DFT results

Crystal	Symmetry	Functional	HSE06 energy gap of a single layer in vacuum [eV]
Th$_{2}$HfZr$_{3}$Se$_{6}$S$_{6}$	No. 1	the single-layer tool (HSE06, on r²SCAN+rVV10's structure)	2.24